Simulation summary

| Formula | Space group | Method | Electron effective mass [m₀] |
|---|---|---|---|
| Ca5Sn2Te2 | Cmce, #64 | r2SCAN+rVV10 | 0.87 |
| GeF2 | C2/c, #15 | r2SCAN+rVV10 | 1.00 |
| Si2O3(OH)2 | C2 | r2SCAN+rVV10 | 0.54 |
| CmSb5O12 | R-3m, #166 | r²SCAN | 1.60 |
| Ca2MoO4 | Pbca, #61 | r2SCAN+U | 7.90 |
| TaVO4 | P2/c, #13 | r2SCAN+U | 4.10 |
| Na4Ga2S5 | P21/c, #14 | r²SCAN | 0.33 |
| BaScF5 | Immm, #71 | r²SCAN | 4.10 |
| La4FeSb2S10 | Pbcm, #57 | r²SCAN | 2.80 |
| AgCuIn2Sn2S8 | Imm2, #44 | r²SCAN | 0.21 |
| Si2BAs | I-42d, #122 | r²SCAN | 0.31 |
| KNaPdF6 | P312 | r²SCAN | 21.00 |
| CaHfCl6 | P-31c | r2SCAN+rVV10 | 6.50 |
| Pd(IO3)2 | Pbca, #61 | r2SCAN+rVV10 | 2.10 |
| K2BaCaCl6 | P21/c, #14 | r2SCAN+rVV10 | 0.45 |
| Ag5AuF6 | C2/m, #12 | r²SCAN | 1.10 |